DFT results

DFT-PBEsol predicts that CsKSn2As2 (P3m1, no. 156) has a frequency of the lowest Γ-point optical mode (negative values denote imaginary frequencies) of 35.89 cm-1. SOGGA gives RuPt6Ni (P4/mmm, no. 123) a density of electronic states g(E) within roughly 0.2 eV on either side of the Fermi level of 1.546 states/eV per atom, a spin polarization near E_F of -8.52 % and a largest on-site spin moment of 0.438 μB. r²SCAN+rVV10 predicts that Co5Ga4Al (P4/mmm) has a formation enthalpy of -0.3 eV atom⁻¹. DFT-PBEsol gives AlB4N5 (I-4m2, no. 119) (-1% biaxial strain in the (100) plane) (remark: doubtful) a directionally averaged hole effective mass (harmonic mean) of 0.943 m₀. SevenNet-l3i5+D3(BJ) (machine-learned potential) predicts that RbKH2I4 (I422, no. 97) (+3% uniaxial strain along [100], other dimensions held) has a strain energy per atom of 2.076 meV/atom and a uniaxial stress (tension positive) of 0.609 GPa. Experimentally, NbC (Fm-3m) has a shear modulus of 182 GPa and a Young's modulus of 580 GPa. DFT-PBEsol predicts that NbC (P-6m2) has a density of electronic states g(E) within roughly 0.2 eV on either side of the Fermi level of 0.809 states/eV per atom, an average Fermi velocity of 3.702 10⁵ m/s, a polycrystalline shear modulus in the Voigt-Reuss-Hill approximation of 107.3 GPa, a Young's modulus (Voigt–Reuss–Hill average) of 286.4 GPa, an elastic constant C11 of 482.9 GPa and an elastic constant C12 of 174.3 GPa. DFT (LDA) gives MgCu2F8 (I422, no. 97) (remark: doubtful) a conduction-band effective mass of 2.01 m₀. r²SCAN+D3(BJ) gives SeS (P1, no. 1) (at 3 GPa) a V/N of 22 Å^3/atom. GLLB-SC gives BiAlB2O6 (C2) a conduction-band effective mass of 0.95 m₀. r²SCAN+SOC gives HfMnCoSn (F-43m, no. 216) (on the lattice of TiMnCoSn) (remark: doubtful: the run may have ended in a false, metastable or unconverged electronic or spin state) a magnetization M of 0.9 μB/atom. Experiment gives Zn3Sb2 (phase not stated) a formation enthalpy of -30.5 kJ/mol (298 K). DFT-PBEsol predicts that Zn3Sb2 (P-3m1, no. 164) has a formation enthalpy of 0.1 eV atom⁻¹. DFT-PBEsol predicts that InGaP2 (P3m1, no. 156) (-1.5% biaxial strain in the (0001) plane) has a V/N of 22 Å^3/atom.